DFT results

HfSnO4 [Cmmm, orthorhombic], interstitial hydrogen atom, in the growth limit that most favours this defect; r²SCAN with HSE06 band edges; formation energy E_f of the defect with charge +1 for a Fermi level at the top of the valence band: -1.87 eV; formation energy E_f of the defect with charge 0 for a Fermi level at the top of the valence band: 2.22 eV; formation energy E_f of the defect with charge -1 for a Fermi level at the top of the valence band: 6.89 eV